DFT results

Compound & System & Method & Remark & Reaction energy per molecule relative to the uncoated surface and gas-phase molecules (negative = favorable) [eV] & Surface work function prior to functionalisation [eV] \\
\hline
clean Cu(111) & ordered monolayer of the alkyne C10H18 (R-C≡CH → RCC* + ½ H2, R = octyl), molecules packed at 3.64 per nm², 1 to a cell & r2SCAN+rVV10 on rev-vdW-DF2 geometries & not checked against measurements & -1.60 & 4.95 \\